HSE06 hybrid DFT predicts that Cs<sub>3</sub>La<sub>2</sub>BiSe<sub>6</sub> (No. 12) has a calculated E<sub>gap</sub> of 3.09 eV.
r2SCAN meta-GGA gives FeRh9Pt2 (P4/mmm) a calculated E<sub>gap</sub> of 0.00 eV.
HSE06 hybrid DFT predicts that LiAmO<sub>2</sub> (No. 62) has a calculated E<sub>gap</sub> of 2.23 eV.
r2SCAN meta-GGA predicts that Sr<sub>2</sub>CaTaO<sub>6</sub> (No. 14) has a calculated E<sub>gap</sub> of 0.00 eV.
HSE06 hybrid DFT predicts that Sr<sub>4</sub>Ce<sub>3</sub>NpN<sub>8</sub> (No. 166) has a calculated E<sub>gap</sub> of 1.18 eV.
r2SCAN+U gives MnPuF<sub>6</sub> (No. 225) a calculated E<sub>gap</sub> of 1.03 eV.
HSE06 hybrid DFT gives RbMg4Bi2As (P4/mmm) a calculated E<sub>gap</sub> of 0.97 eV.
HSE06 hybrid DFT gives MnAuSe<sub>4</sub> (No. 10) a calculated E<sub>gap</sub> of 0.00 eV.
HSE06 hybrid DFT gives K<sub>2</sub>BiMoO<sub>4</sub>(PO<sub>4</sub>) (No. 73) a calculated E<sub>gap</sub> of 4.75 eV.
HSE06 hybrid DFT predicts that LaGdZn<sub>2</sub>As<sub>2</sub>O<sub>2</sub> (No. 99) has a calculated E<sub>gap</sub> of 1.53 eV.
HSE06 hybrid DFT gives NbH<sub>10</sub>C<sub>4</sub>OS<sub>2</sub>Cl<sub>3</sub> (No. 1) a calculated E<sub>gap</sub> of 3.16 eV.
HSE06 hybrid DFT predicts that Rb2Y2PtO6 (C2/m) has a calculated E<sub>gap</sub> of 4.04 eV.